Calculated properties

Compound & Space group & Case & Theory & Result \\
\hline
Mo2WTiSi4 & Pmm2, No. 25 & - & HSE12 & density of states within about 0.2 eV of the Fermi energy 0.320 states/eV per atom \\
PbSc2RuO6 & R3, No. 146 & -1% biaxial strain in the (0001) plane & SevenNet-l3i5 (machine-learned potential) & lowest ω_opt(Γ) (< 0 if imaginary) 86.31 cm-1 \\
W3TiC4 & Pmm2 & - & BEEF-vdW & density of states within about 0.2 eV of the Fermi energy 0.596 states/eV per atom \\
CuAgGeS2Te & Cm & +1.5% biaxial strain in the (010) plane & r2SCAN & energy difference ΔE with respect to the unstrained lattice 3.537 meV atom⁻¹; mean in-plane stress σ_∥ (positive = tensile) 1.626 GPa \\